Calculated properties

compound	space group	functional	result
BiCLi2O7P	P21	r²SCAN	P 3p PDOS per atom integrated over occupied states 1.1; band center ε_3p − E_VBM of occupied P states -5.20 eV; O 2p PDOS per atom integrated over occupied states 5.0; band center ε_2p − E_VBM of occupied O states -2.98 eV
C13H8ClCuN5O	P21/m	r2SCAN+rVV10	elastic stiffness constant C44 15.7 GPa; elastic stiffness constant C55 8.9 GPa; elastic stiffness constant C66 8.1 GPa; elastic stiffness constant C15 -0.1 GPa; elastic stiffness constant C25 -8.2 GPa; elastic stiffness constant C35 -4.6 GPa
Ba5Sn3	I4/mcm	r²SCAN	Im ε_inter at ħω = 0.5 eV 6.4; Im ε_inter at ħω = 0.75 eV 9.6; Im ε_inter at ħω = 1 eV 12; Im ε_inter at ħω = 1.25 eV 11; Im ε_inter at ħω = 1.5 eV 14; Im ε_inter at ħω = 2 eV 16
MoO12W4	P1	r2SCAN+U	nearest-neighbour W–O distance 1.79 Å; nearest-neighbour Mo–O distance 2.11 Å
TiVO4	Pmn21	r2SCAN+U	mean Bader effective charge Q_B of Ti 2.40 e; mean Bader effective charge Q_B of V 2.23 e; mean Bader effective charge Q_B of O -1.16 e
Ca2NbO6Sc	C2/m	r2SCAN+SOC	valence-band spin splitting 0.00 meV; coefficient α of the SOC-induced valence-band spin splitting 0.00 eV Å; spin splitting Δ_CB 0.00 meV; CB spin-splitting coefficient α 0.00 eV Å
P3S2SbSc6	C2/m	r²SCAN	Im ε_inter at ħω = 0.5 eV 7.9; Im ε_inter at ħω = 0.75 eV 4.5; Im ε_inter at ħω = 1 eV 4.5; Im ε_inter at ħω = 1.25 eV 5.7; Im ε_inter at ħω = 1.5 eV 6.6; Im ε_inter at ħω = 2 eV 7.5
Ir2LaMg4	P42/mnm	r²SCAN	λ at the reflectance dip 420 nm; reflectance at the dip minimum 54 %
IrLiO6Sr3	C2/c	r²SCAN	VB1–VB2 splitting in the spin channel of the VBM 0.00 eV
Al2Sn2Y3	Immm	r²SCAN	unscreened plasma energy of the conduction electrons 3.14 eV; smallest eigenvalue of the unscreened plasma frequency tensor 2.70 eV; lowest-energy plasmon 13.67 eV; percentage of solar radiation absorbed by an opaque slab 52 %; visible light transmittance of a 10 nm film 23 %; spectral width of the indefinite-permittivity range 0.00 eV
C32H24Br4N8O10Zn	P-1	r2SCAN+rVV10 shifted to the HSE06 gap	refractive index at 589 nm at 52° to the c axis 1.61; refractive index n at 29° from [010] (λ = 589 nm) 1.97; refractive index for 589 nm light polarised at an angle of 26° to the a-axis 2.16
Sr2Ni2Sn2N	C2/m	r²SCAN	abs. cross section per particle volume (small sphere in water, 400–700 nm) 24 μm²/μm³; abs. cross section per particle volume (small sphere in water, 700–1350 nm) 6.8 μm²/μm³
Co16La2Ti	R3m	r²SCAN	net magnetization 1.31 μB per atom
Ti6RhAl2	P-62m	r²SCAN	worst-axis resistivity scaling figure of merit ρ_0 × λ 30.1 ×10⁻¹⁶ Ω m²
Cu2SnTe3	Imm2	r2SCAN+rVV10	occupied Te 5s band centre relative to E_F -12.03 eV; Te 5p PDOS per atom integrated over occupied states 4.5; occupied Te 5p band centre relative to E_F -3.59 eV
Bi2INdO4	P4/mmm	r²SCAN	V_zz(Bi) -17.7 ×10²¹ V/m²; EFG asymmetry parameter η at the Bi site 0.00; Bi quadrupolar coupling constant C_Q (absolute value) 180 MHz; highest ν_NQR(Bi) 30.0 MHz; V_zz(O) 7.50 ×10²¹ V/m²; EFG asymmetry parameter η at the O site 0.81